Compound & Symmetry & Functional & Remark & Debye mean of the sound speeds [km/s] & Highest sound speed in any direction [km/s] & Lowest sound speed in any direction [km/s] & Acoustic impedance of a polycrystal [MRayl] & Least lattice thermal conductivity at 300 K by Cahill's model [W/(m K)] \\
\hline
CuTlSe & P4/nmm & r2SCAN & - & 0.64 & 2.52 & 0.30 & 16.2 & 0.23 \\
K3AgAu2Bi2 & C2/m & r2SCAN+rVV10 & - & 1.42 & 2.66 & 0.95 & 16.7 & 0.28 \\
RhF6 & R-3 & r2SCAN & - & 1.34 & 2.29 & 1.05 & 7.6 & 0.42 \\
ReNF & I4/m & PBE & metallic, and in good metals electrons carry most of the heat & 2.11 & 5.21 & 1.26 & 34.5 & 0.71 \\